Calculated properties

anti-CdCl2-type Y2C, ε_biax = -1.6% in the (0001) plane by HSE (remark: without LO-TO splitting) -> maximum zone-center phonon frequency (no LO-TO splitting) 419 cm-1
indium gallium nitride (InGa4N5) [I-4] by GGA-PBEsol -> lowest zone-center optical phonon frequency (negative if imaginary) 155.7 cm-1